Within Boltzmann equation in the hybrid HSE06, Cs2 O6 Te1 W1 (#198) (temperature: 300) is found to have a mean width of the phonons, as a share of their frequency, at 300 K by the Boltzmann equation in HSE06 of 8.01 %.
Cd1 K6 Pb6 Tl6 (#148) (temperature: 300) was studied in Boltzmann equation in the hybrid HSE06, where its mean width of the phonons, as a share of their frequency, at 300 K by the Boltzmann equation in HSE06 equals 16.16 %.
Within Boltzmann equation in the hybrid HSE06, ZnMn2WN4 (Pmn21) (temperature: 300) is found to have a mean width of the phonons, as a share of their frequency, at 300 K by the Boltzmann equation in HSE06 of 0.85 % and a share of the lattice thermal conductivity that is tunnelling between modes at 300 K by the Boltzmann equation in HSE06 of 0.61 %.
Within Boltzmann equation in the hybrid HSE06, Ag2Pd3Se4 (P21/c) (temperature: 300) is found to have a mean width of the phonons, as a share of their frequency, at 300 K by the Boltzmann equation in HSE06 of 2.98 % and a share of the lattice thermal conductivity that is tunnelling between modes at 300 K by the Boltzmann equation in HSE06 of 16.21 %.